Computed values

## Tl<sub>2</sub>MgSiS<sub>4</sub> in #121
PET-OMAD-S (machine-learned potential) results
bulk modulus: 34 GPa

## BaAg<sub>2</sub>PtAu in #107
MACE-MPA-0 (machine-learned potential) results
bulk modulus: 59 GPa

## Mg<sub>2</sub>Zn<sub>4</sub>S<sub>2</sub>TeSe<sub>3</sub> in #5
GGA-PBEsol results
mean electronic relative permittivity: 6.377
long-wavelength refractive index (mean over directions): 2.525

## Al2Pd3Zn in P4/mmm
GGA-PBEsol results
elastic constant C33: 199.4 GPa
elastic constant C44: 89.00 GPa
Poisson's ratio (Hill average): 0.354
longitudinal speed of sound in a polycrystal: 5.259 km/s
transverse speed of sound in a polycrystal: 2.503 km/s
elastic Debye temperature: 348.1 K

## Ga<sub>4</sub>AlP<sub>4</sub>As in #44, (010)-plane biaxial strain: +1.6%
r²SCAN results
lowest optical phonon at the zone centre (negative if imaginary): 72.43 cm⁻¹
mean electronic relative permittivity: 9.424
long-wavelength refractive index (mean over directions): 3.070

## NaIrS<sub>2</sub> in #164
GGA-PBEsol results
hole mass (harmonic mean over directions): 0.885 m_e
shear modulus (Hill average): 40.49 GPa
Young's modulus (Hill average): 103.7 GPa
elastic constant C11: 178.8 GPa
elastic constant C12: 62.24 GPa

## AgAl<sub>2</sub>O<sub>3</sub>Br in #8, constrained to the AgAl<sub>2</sub>O<sub>3</sub>I lattice
r²SCAN results
remark: without LO-TO splitting
top optical phonon: 873 cm-1

## LaLu<sub>3</sub>N<sub>2</sub>Se<sub>2</sub>F<sub>2</sub> in #8, (010)-plane biaxial strain: -0.5%
r²SCAN results
lowest optical phonon at the zone centre (negative if imaginary): 65.77 cm⁻¹
mean electronic relative permittivity: 5.598
long-wavelength refractive index (mean over directions): 2.366